Task: estimate the LAK on r2SCAN geometries result for an O atom (bonded to 1 In, 1 Ga and 2 Zn at 1.91 to 2.15 Å) in amorphous InGaZnO4 of low density (5.53 g/cm³) (defect-free, quenched sample 5) (remark: such values missed their lab check; a learned potential made the glass).
Answer: NQCC C_Q for ¹⁷O 1.97 MHz